DFT results

amorphous In-Ga-Zn-O (In:Ga:Zn = 4:1:1), O atom (bonded to 2 In, 1 Ga and 1 Zn at 1.87 to 2.15 Å), pristine, quenched model 5 by LAK on r2SCAN geometries (remark: such values missed their lab check; a learned potential made the glass) => nuclear quadrupole coupling constant C_Q of ¹⁷O 3.11 MHz
amorphous indium gallium oxide with an atomic In:Ga ratio of 3:1, O atom (bonded to 2 In and 1 Ga; 2.06 Å from the defect) at an O vacancy (charge +2; the missing O was bonded to 2 In and 2 Ga; nearest metals Ga at 2.3 Å, In at 2.3 Å, Ga at 2.4 Å, In at 2.6 Å and Ga at 3.4 Å) by HSE06 on r2SCAN geometries (remark: such values missed their lab check; a learned potential made the glass; includes a lasting rearrangement of the glass) => nuclear quadrupole coupling constant C_Q of ¹⁷O 6.69 MHz
amorphous In-Ga-Zn oxide (In:Ga:Zn = 5:1:3), O atom (bonded to 1 In, 1 Ga and 1 Zn; to 1 In, 1 Ga and 2 Zn without the defect; 2.39 Å from the defect) at an O vacancy holding one H (charge +1; as H on metal; the missing O was bonded to 2 In and 2 Zn; nearest metals Zn at 1.9 Å, Zn at 2.0 Å, In at 2.2 Å, In at 2.4 Å and Ga at 3.3 Å) by HSE06 on r2SCAN geometries (remark: such values missed their lab check; a learned potential made the glass; the sign means little, as η is near 1) => nuclear quadrupole coupling constant C_Q of ¹⁷O -4.02 MHz
Ga2O3 (amorphous), O atom (bonded to 3 Ga; 2.50 Å from the defect) at an O vacancy (charge 0; the missing O was bonded to 3 Ga; nearest metals Ga at 1.4 Å, Ga at 1.5 Å, Ga at 2.3 Å, Ga at 3.3 Å and Ga at 3.3 Å) by HSE06 on r2SCAN geometries (remark: such values missed their lab check; a learned potential made the glass) => nuclear quadrupole coupling constant C_Q of ¹⁷O -4.68 MHz
amorphous In-Ga-Zn-O (In:Ga:Zn = 1:2:1), O atom (bonded to 1 In and 2 Ga; 3.92 Å from the defect) at interstitial H (charge +1; as a hydroxyl; nearest metals Ga at 2.4 Å, Ga at 2.5 Å, In at 2.6 Å, Ga at 2.7 Å and In at 3.0 Å) by LAK on r2SCAN geometries (remark: such values missed their lab check; a learned potential made the glass) => nuclear quadrupole coupling constant C_Q of ¹⁷O 5.61 MHz
amorphous indium gallium oxide with an atomic In:Ga ratio of 1:5, O atom (bonded to 2 In and 1 Ga; 3.80 Å from the defect) at an O vacancy with one H 4.1 Å away (charge +1; as H on metal; the missing O was bonded to 3 Ga; the metals nearest to the vacant site are Ga at 2.2 Å, Ga at 2.6 Å, Ga at 2.9 Å, Ga at 3.1 Å and Ga at 3.1 Å) by r2SCAN (remark: such values missed their lab check; a learned potential made the glass) => nuclear quadrupole coupling constant C_Q of ¹⁷O 4.55 MHz, electric field gradient asymmetry parameter 0.71
amorphous In-Ga oxide (In:Ga = 2:1), O atom (bonded to 2 In and 2 Ga; 2.32 Å from the defect) at an O vacancy (charge +2; the missing O was bonded to 3 In; nearest metals In at 2.3 Å, In at 2.6 Å, Ga at 2.9 Å, In at 3.3 Å and Ga at 3.4 Å) by r2SCAN (remark: such values missed their lab check; a learned potential made the glass) => nuclear quadrupole coupling constant C_Q of ¹⁷O 3.02 MHz, electric field gradient asymmetry parameter 0.17
amorphous indium gallium oxide with an atomic In:Ga ratio of 1:1, O atom (bonded to 3 Ga; 2.71 Å from the defect) at an O vacancy with one H 3.2 Å away (charge -1; as H on metal; the missing O was bonded to 1 In and 2 Ga; the metals nearest to the vacant site are In at 1.7 Å, Ga at 1.7 Å, Ga at 2.2 Å, Ga at 2.6 Å and Ga at 3.5 Å) by HSE06 on r2SCAN geometries (remark: such values missed their lab check; a learned potential made the glass; metals trap two of the electrons, and in HSE06 such forms are almost never as stable as charge +1; includes a lasting rearrangement of the glass) => nuclear quadrupole coupling constant C_Q of ¹⁷O 5.80 MHz
amorphous In-Ga-Zn-O (In:Ga:Zn = 1:4:1), O atom (bonded to 1 In, 1 Ga and 1 Zn; 2.44 Å from the defect) at interstitial H (charge -1; as H on metal; nearest metals Zn at 1.7 Å, In at 1.8 Å, Ga at 2.8 Å, Ga at 2.9 Å and Ga at 3.4 Å) by LAK on r2SCAN geometries (remark: such values missed their lab check; a learned potential made the glass; usually not the lowest form at this charge; the sign means little, as η is near 1) => nuclear quadrupole coupling constant C_Q of ¹⁷O 3.56 MHz
amorphous indium zinc oxide with an atomic In:Zn ratio of 2:1, O atom (bonded to 1 In and 3 Zn; 3.26 Å from the defect) at an O vacancy with one H 3.7 Å away (charge -1; as H on metal; the missing O was bonded to 1 In and 2 Zn; the metals nearest to the vacant site are Zn at 1.7 Å, In at 1.8 Å, Zn at 1.8 Å, Zn at 3.0 Å and In at 3.4 Å) by LAK on r2SCAN geometries (remark: such values missed their lab check; a learned potential made the glass; it may ionize in a larger cell; metals trap two of the electrons, and in HSE06 such forms are almost never as stable as charge +1) => nuclear quadrupole coupling constant C_Q of ¹⁷O -2.62 MHz
amorphous In-Ga-Zn-O (In:Ga:Zn = 2:3:1), O atom (bonded to 1 In and 2 Ga at 1.88 to 2.19 Å), pristine, quenched model 4 by LAK on r2SCAN geometries (remark: such values missed their lab check; a learned potential made the glass) => nuclear quadrupole coupling constant C_Q of ¹⁷O 5.76 MHz
amorphous gallium zinc oxide with an atomic Ga:Zn ratio of 5:1, O atom (bonded to 3 Ga; 3.86 Å from the defect) (the higher in coupling of 2 such) at an O vacancy (charge 0; the missing O was bonded to 3 Ga; nearest metals Ga at 1.5 Å, Ga at 1.7 Å, Ga at 2.9 Å, Ga at 3.0 Å and Zn at 3.5 Å) by r2SCAN (remark: such values missed their lab check; a learned potential made the glass) => nuclear quadrupole coupling constant C_Q of ¹⁷O 5.40 MHz, electric field gradient asymmetry parameter 0.84
amorphous indium zinc oxide with an atomic In:Zn ratio of 1:2, O atom (bonded to 1 In and 3 Zn; 2.56 Å from the defect) at an O vacancy with one H 3.9 Å away (charge -1; as H on metal; the missing O was bonded to 1 In and 3 Zn; the metals nearest to the vacant site are In at 1.7 Å, Zn at 1.8 Å, In at 2.4 Å, In at 2.5 Å and Zn at 3.2 Å) by r2SCAN (remark: such values missed their lab check; a learned potential made the glass; it may ionize in a larger cell; metals trap two of the electrons, and in HSE06 such forms are almost never as stable as charge +1; includes a lasting rearrangement of the glass) => nuclear quadrupole coupling constant C_Q of ¹⁷O -1.07 MHz, electric field gradient asymmetry parameter 0.56
amorphous In-Ga-Zn oxide (In:Ga:Zn = 2:1:3), O atom (bonded to 2 In, 1 Ga and 1 Zn at 1.83 to 2.35 Å), defect-free, quenched sample 7 by LAK on r2SCAN geometries (remark: such values missed their lab check; a learned potential made the glass) => nuclear quadrupole coupling constant C_Q of ¹⁷O -2.72 MHz
amorphous indium zinc oxide with an atomic In:Zn ratio of 1:1, O atom (bonded to 2 In and 1 Zn at 1.92 to 2.13 Å), pristine, quenched model 7 by LAK on r2SCAN geometries (remark: such values missed their lab check; a learned potential made the glass) => nuclear quadrupole coupling constant C_Q of ¹⁷O 4.86 MHz
amorphous indium zinc oxide with an atomic In:Zn ratio of 5:1, O atom (bonded to 3 In; 1.91 Å from the defect) at interstitial H (charge +1; as a hydroxyl; nearest metals In at 2.4 Å, In at 2.6 Å, Zn at 2.8 Å, In at 2.8 Å and In at 2.8 Å) by LAK on r2SCAN geometries (remark: such values missed their lab check; a learned potential made the glass) => nuclear quadrupole coupling constant C_Q of ¹⁷O -1.73 MHz
amorphous Ga-Zn oxide (Ga:Zn = 1:5), O atom (bonded to 1 Ga and 3 Zn; 3.11 Å from the defect) at interstitial H (charge -1; as a hydroxyl; nearest metals Zn at 2.4 Å, Zn at 2.5 Å, Zn at 2.5 Å, Zn at 2.8 Å and Zn at 3.1 Å) by r2SCAN (remark: such values missed their lab check; a learned potential made the glass; it may ionize in a larger cell; metals trap two of the electrons, and in HSE06 such forms are almost never as stable as charge +1; the sign means little, as η is near 1) => nuclear quadrupole coupling constant C_Q of ¹⁷O 1.70 MHz, electric field gradient asymmetry parameter 0.96
amorphous In-Ga-Zn oxide (In:Ga:Zn = 3:2:1), O atom (bonded to 2 In, 1 Ga and 1 Zn at 1.81 to 2.47 Å), defect-free, quenched sample 5 by r2SCAN with semicore states (remark: such values missed their lab check; a learned potential made the glass) => nuclear quadrupole coupling constant C_Q of ¹⁷O 3.29 MHz
amorphous In-Ga-Zn oxide (In:Ga:Zn = 1:1:2), O atom (bonded to 1 In and 2 Zn; 3.53 Å from the defect) at an O vacancy (charge 0; the missing O was bonded to 2 In, 1 Ga and 1 Zn; nearest metals Ga at 1.6 Å, In at 1.9 Å, Zn at 2.3 Å, In at 2.7 Å and Ga at 3.0 Å) by LAK on r2SCAN geometries (remark: such values missed their lab check; a learned potential made the glass; includes a lasting rearrangement of the glass) => nuclear quadrupole coupling constant C_Q of ¹⁷O 3.89 MHz
amorphous gallium zinc oxide with an atomic Ga:Zn ratio of 2:1, O atom (bonded to 2 Ga and 1 Zn; 3.81 Å from the defect) at interstitial H (charge -1; as a hydroxyl; nearest metals Ga at 2.4 Å, Zn at 2.5 Å, Ga at 2.7 Å, Zn at 2.8 Å and Ga at 2.9 Å) by LAK on r2SCAN geometries (remark: such values missed their lab check; a learned potential made the glass; metals trap two of the electrons; includes a lasting rearrangement of the glass) => nuclear quadrupole coupling constant C_Q of ¹⁷O 4.44 MHz
low-density a-InGaZnO4 (ρ = 4.75 g/cm³), O atom (bonded to 2 In and 2 Zn; 3.70 Å from the defect) at interstitial H (charge +1; as a hydroxyl; nearest metals Ga at 2.4 Å, Zn at 2.6 Å, In at 2.7 Å, Ga at 3.2 Å and Zn at 3.3 Å) by r2SCAN (remark: such values missed their lab check; a learned potential made the glass; includes a lasting rearrangement of the glass) => nuclear quadrupole coupling constant C_Q of ¹⁷O 2.15 MHz, electric field gradient asymmetry parameter 0.52
amorphous gallium zinc oxide with an atomic Ga:Zn ratio of 1:1, O atom (bonded to 2 Ga and 1 Zn at 1.84 to 2.04 Å), pristine, quenched model 3 by r2SCAN with semicore states (remark: such values missed their lab check; a learned potential made the glass) => nuclear quadrupole coupling constant C_Q of ¹⁷O 5.51 MHz
amorphous gallium zinc oxide with an atomic Ga:Zn ratio of 1:2, O atom (bonded to 1 Ga and 2 Zn at 1.82 to 1.98 Å), pristine, quenched model 7 by LAK on r2SCAN geometries (remark: such values missed their lab check; a learned potential made the glass; the sign means little, as η is near 1) => nuclear quadrupole coupling constant C_Q of ¹⁷O 4.51 MHz
amorphous indium gallium oxide with an atomic In:Ga ratio of 1:2, O atom (bonded to 1 In and 3 Ga; 2.56 Å from the defect) at interstitial H (charge -1; as H on metal; nearest metals Ga at 1.7 Å, In at 1.9 Å, Ga at 3.0 Å, Ga at 3.3 Å and In at 3.3 Å) by r2SCAN (remark: such values missed their lab check; a learned potential made the glass; usually not the lowest form at this charge) => nuclear quadrupole coupling constant C_Q of ¹⁷O 1.28 MHz, electric field gradient asymmetry parameter 0.87
amorphous In-Ga-Zn-O (In:Ga:Zn = 5:1:6), O atom (bonded to 1 In, 1 Ga and 1 Zn; 2.88 Å from the defect) at an O vacancy holding two H (charge +2; as one H on metal and a hydroxyl; the missing O was bonded to 4 Zn; nearest metals Zn at 1.9 Å, Zn at 1.9 Å, Zn at 2.0 Å, Zn at 2.0 Å and Ga at 3.6 Å) by LAK on r2SCAN geometries (remark: such values missed their lab check; a learned potential made the glass) => nuclear quadrupole coupling constant C_Q of ¹⁷O 4.03 MHz
amorphous In-Ga-Zn-O (In:Ga:Zn = 3:1:1), O atom (bonded to 2 In and 2 Ga; 3.02 Å from the defect) at an O vacancy with one H 4.0 Å away (charge -1; as H on metal; the missing O was bonded to 2 In and 2 Zn; the metals nearest to the vacant site are Ga at 1.6 Å, In at 1.6 Å, Zn at 2.1 Å, Ga at 3.2 Å and Zn at 3.4 Å) by r2SCAN (remark: such values missed their lab check; a learned potential made the glass; it may ionize in a larger cell; metals trap two of the electrons, and in HSE06 such forms are almost never as stable as charge +1) => nuclear quadrupole coupling constant C_Q of ¹⁷O 3.55 MHz, electric field gradient asymmetry parameter 0.79